Calculated properties

At the r²SCAN level, cubic Mo (Im-3m) ([-1-11] shear on (112) at fixed hydrostatic p = 4 GPa, other σ<sub>ij</sub> relaxed, σ and ε taken with respect to the unsheared state at p) shows a shear force per unit deformed area at 1.4% shear strain of 1.98 GPa, a shear force per unit deformed area at 3.5% shear strain of 5.01 GPa, a shear force per unit deformed area at 7% shear strain of 9.64 GPa, a shear force per unit deformed area at 10.5% shear strain of 13.5 GPa, a shear force per unit deformed area at 14% shear strain of 16.1 GPa and a shear force per unit deformed area at 17.5% shear strain of 17.1 GPa.
At the GGA-PBEsol level, the coincidence interface of Ir(111) with Ti(0001) (near-coincidence match 16:13, rotated through 13.9°, Ti layer strained in plane by 2.7% and 2.7%) (remark: not checked against measurements; an idealized interface; the interface's composition is only metastable) shows a work of cleaving inside the Ir, leaving its interfacial layer attached of 3.85 J m-2.
At the vdW-DF2 level, SiMe3F adsorbed on Ru(0001), with a full layer of H in fcc hollows (coverage 0.99 per nm², intact) (remark: not checked against measurements) shows an E<sub>ads</sub> (negative for stable adsorption) of -0.34 eV.
At the harmonic transition-state theory on RPBE//rev-vdW-DF2 level, the reaction CH3C(CH)O* → CH3CCH* + O* on Ni/Si-terminated NiSi(111) shows a decadic logarithm of the forward rate coefficient in s⁻¹ at 200 °C of -1.1, a decadic logarithm of the forward rate coefficient in s⁻¹ at 300 °C of 1.2, a decadic logarithm of the forward rate coefficient in s⁻¹ at 400 °C of 2.8 and a log10 of the site-normalized backward rate constant in s⁻¹ at unit coverages, 300 °C of -4.5.
According to r²SCAN, W on Ta's site in TaN (P-6m2) (remark: not checked against measurements) has a defect formation energy of dissolved W, chemical potentials fixed by bulk W and bulk Ta of 1.78 eV.
According to r²SCAN, the Σ51 (117)[1-10] symmetric tilt grain boundary in fcc Ir has a distance from the center of the largest interstitial hole to the nearest nucleus of 2.14 Å.
According to PBE0-D3(BJ)//ωB97X-D3(BJ), dissociative electron ionisation of isolated Mo(CO)3(NH3) (products: Mo(CO)2(NH3), CO⁺, 2 e⁻) (remark: not checked against measurements; a ground state's spin is unsure) has a thermochemical threshold E<sub>th</sub>(0 K) of 16.74 eV.
According to r2SCAN with HSE06 band edges + a polaron self-interaction correction, boron on the gallium site in beta-Ga<sub>2</sub>O<sub>3</sub> (C2/m) (4i lattice site bonded to 4 O, mean bond length 1.85 Å, best-case growth environment, elemental-referenced chemical potentials of -1.44 eV (B) and -0.17 eV (Ga)) (remark: not checked against measurements) has a defect formation energy ΔH<sub>D</sub>,q (q = +1, E<sub>F</sub> = E<sub>V</sub>) of 0.05 eV.
According to rev-vdW-DF2, SiCl3N(CH3)2 adsorbed on Co/Si-terminated CoSi(100) (remark: this method missed its lab check; an adsorbed state has a lower form, perhaps behind a barrier) has an adsorption energy (negative values indicate binding) of -1.02 eV and a formation energy relative to CH<sub>4</sub>(g), NH<sub>3</sub>(g), SiH<sub>4</sub>(g), HCl(g) and H<sub>2</sub>(g) of -2.10 eV.
According to ωB97M-V/SMD//B3LYP-D4 with 12 explicit outer waters, the aqueous equilibrium [Pb(H2O)6]²⁺ + C2H4O7P2⁴⁻ ⇌ [Pb(C2H4O7P2)(H2O)]²⁻ + 5 H2O (ligand, in any protonation state: 1-hydroxyethane-1,1-diphosphonate) (remark: this method missed its lab check; the method's mean absolute error on like measurements is 1.8 log units) has a log10 of the association constant at 25 °C of 17.3 and a standard Gibbs free energy of reaction at 25 °C of -98.6 kJ/mol.
According to HSE06 (relaxed in HSE06), the O-site Cl dopant in amorphous InGaZnO (In/Ga/Zn = 1/4/1) (O position with first-shell Ga at 1.83, 1.92, 2.15 Å in the undefected host, E<sub>F</sub> at the CB minimum, (1/2)Cl<sub>2</sub> and (1/2)O<sub>2</sub> as energy references) (remark: a learned potential made the glass; not checked against measurements; one site in one model; includes a lasting rearrangement of the glass) has a ΔE<sub>f</sub> (charge -1) of 3.34 eV.
At the PBEsol ΔSCF on r2SCAN+rVV10 geometries level, a Zn atom (bonded to 2 C) of gaseous dimethylzinc (ZnMe2) (one molecule in free space) (remark: its lab check passed, but lacked some of these elements; its calibration, in a metal, may not carry over) shows a Zn 2p3/2 ionization potential (IP, relative to vacuum, aligned to one experimental line) of 1028.66 eV.
At the r2SCAN+rVV10 level, rock salt AlN with Mg on 25% of the cation sites and Zr on 25% of the cation sites (stress-free, one quasi-random Al24Mg12Zr12N48 cell) (remark: this method missed its lab check) shows an energy relative to the wurtzite phase of 47.8 meV per formula unit.
At the r2SCAN-D4//ωB97X-D3(BJ) level, the gas-phase ion-pair dissociation e⁻ + TeOF<sub>3</sub> → TeOF<sub>2</sub>⁺ + F⁻ + e⁻ (remark: not checked against measurements) shows a thermochemical threshold E<sub>th</sub>(0 K) of 9.75 eV.
According to rev-vdW-DF2, the (112) slab of tetragonal MoSi<sub>2</sub> with one F atom substituted at the Mo site 3.1 Å below its Si-terminated surface (F moves off-site on relaxation) (remark: this method missed its lab check on pure metals) has an E<sub>sub</sub> (F from HF(g) − ½H<sub>2</sub>(g), Mo to Mo(s)) of 3.39 eV and a solute segregation energy (zero at the corresponding site 5.0 Å deep, negative where this site is more stable) of -0.74 eV.
At the PW6B95-D3(BJ)//ωB97X-D3(BJ) level, the product complex (PC) for the ligand exchange Ti(CH<sub>3</sub>)Cl<sub>3</sub>(g) + AlH<sub>3</sub>(g) → TiH(CH<sub>3</sub>)Cl<sub>2</sub>(g) + AlH<sub>2</sub>Cl(g) (singlet state) (remark: not checked against measurements) shows a ΔH(298 K) relative to separated reactants of -93.0 kJ/mol.